Simulation summary

SrHfO$_3$ (space group #221), using the SrTiO$_3$ cell parameters; LDA; G$_H$ 153.2 GPa; E$_{VRH}$ 402.1 GPa; C11 761.9 GPa; C12 155.4 GPa; C44 93.33 GPa; vs expt.: unstrained SrHfO3 (orthorhombic perovskite, Pnma): shear modulus = 87.9 GPa (ceramic, 298 K, 91% dense, ultrasonic pulse-echo); unstrained SrHfO3 (perovskite, Pnma): Young's modulus = 220 GPa (polycrystal, 91% dense)
Li$_2$Zn (space group #160); GGA-PBE; electronic density of states near the Fermi level (within about 0.2 eV) 0.404 states/eV per atom; mean carrier speed at the Fermi energy 8.063 10⁵ m/s